{"compound": "La8CuGa7O24", "space_group": "P-1", "method": "hybrid DFT (HSE06)", "net magnetic moment [μB/atom]": 0.00}
{"compound": "SmCrO3 (samarium chromite)", "space_group": "Pnma, No. 62", "method": "r²SCAN, with HSE06's ε∞", "highest vibration at Γ, with the longitudinal shift [cm⁻¹]": 721}